DFT results

Compound & Space group & Theory & Remark & Theoretical VBM–CBM gap [eV] \\
\hline
tetragonal K$_{2}$NiTe$_{4}$ & I4/m & HSE06 & - & 0.62 \\
monoclinic RbSeCN & Cm & HSE06 & - & 4.78 \\
Ag2HgI2Br2 & C2 & TASK & - & 2.12 \\
orthorhombic ordered Hf$_{0.5}$Zr$_{0.5}$Si & Amm2 & r2SCAN+rVV10 & - & 0.00 \\
Ba5In5Bi & P-6m2 & PBE & - & 0.00 \\
hexagonal BaFe$_{2}$Al$_{6}$Si$_{3}$ & P6/mmm & r2SCAN & - & 0.00 \\
monoclinic Sr(ClO$_{2}$)(IO$_{3}$) & Cm & r2SCAN & - & 2.60 \\
tetragonal Li$_{2}$ZnI$_{4}$ (lithium zinc iodide) & I-42m & G0W0 with spin-orbit coupling & - & 5.33 \\
trigonal LiNbTeO$_{6}$ & P312 & HSE06 & - & 3.62 \\
monoclinic Rb$_{2}$BaHg$_{2}$F$_{4}$ & C2/m & HSE06 & - & 2.17 \\
orthorhombic Li$_{7}$Sn$_{2}$ & Cmmm & r2SCAN & - & 0.00 \\
Hg2BO3 & P-1 & HSE06 & - & 2.94 \\
triclinic CsAsS$_{2}$O$_{8}$ & P1 & HSE06 & - & 6.36 \\
orthorhombic SmSCl & Pmmn & HSE06 & 4f levels left out & 3.68 \\
monoclinic RbAlS$_{2}$ & C2/c & HSE06 & - & 4.32 \\
Li2Th(CN2)3 & P63/mcm & r2SCAN & - & 3.65 \\